DFT results

When the CH3C(CH2)CC(CH2)CH3* + O* → CH3C(CH)CC(CH2)CH3* + OH* step on the (10-11) surface of Ru is calculated with harmonic transition-state theory on r²SCAN+rVV10//rev-vdW-DF2 (remark: the same calculation in rev-vdW-DF2 missed its lab check on barriers), the log10 of the forward rate constant in s⁻¹ (200 °C, per site at unit coverages) is 1.2, the log10 of the forward rate constant in s⁻¹ (300 °C, per site at unit coverages) is 3.3, the log10 of the forward rate constant in s⁻¹ (400 °C, per site at unit coverages) is 4.8 and the log10 of the backward rate constant in s⁻¹ (300 °C, per site at unit coverages) is 2.9.